Computed values

Ga2ZnO4 spinel | PBE0 | compression modulus: 197 GPa; vs measured: bulk modulus 233 GPa (spinel)
ReO3-type ScF3 | revPBE | C33: 215 GPa | C44: 19.1 GPa | C66: 19.1 GPa